compound & system & method & remark & result \\
\hline
zinc-blende AlAs & V_Al–H_i complex, charge -2, C3v symmetry, local vibrational mode: the highest of 2, mainly a stretch of As-H & RPBE at r2SCAN's lattice & - & ω_harm (64-site cell, 1 k-point) 2081 1/cm \\
(101) surface of α-cristobalite SiO2 with 4.9 Q³ silanols/nm² & band of the O-H stretch of weakly hydrogen-bonded OH bonded to Si (the higher in wavenumber of 2 such; one mode per cell) at the reacting site after the step O-H* + RuCpEt(CO)2 → O-Ru(C5H5)(CO)2* + C2H6, 1.6 nm² cell & r2SCAN+rVV10 & such values missed their lab check in r2SCAN+rVV10; the product may have lower forms & harmonic vibrational wavenumber ν̃ 3824 1/cm; harmonic frequency with H replaced by D 2784 1/cm \\
p(2×2)-O on Ru(0001) at a quarter monolayer in hcp hollows & band of the antisymmetric C-H stretch of CH3 bonded to N (the higher in wavenumber of 2 such; one mode per cell) at the reacting site after the step SiMe3(NMe2) → SiMe3* + NMe2*, 1.0 nm² cell & r2SCAN+rVV10 & such values missed their lab check in r2SCAN+rVV10; the product may have lower forms & harmonic vibrational wavenumber ν̃ 3087 1/cm; anharmonic frequency (Morse estimate) 2955 1/cm; harmonic frequency with H replaced by D 2287 1/cm \\
bixbyite In2O3 & Al_In–Mo_In complex, charge +3, C1 symmetry, local vibrational mode: the highest of 3 found about its light atoms, mostly of atoms other than the defect's Al & HSE06 at r2SCAN's lattice & its lab check passed, but had no case like this; the structure may be metastable in r2SCAN; further local modes may be missing; may lie within the host's longitudinal optical band & ω_harm 651 1/cm \\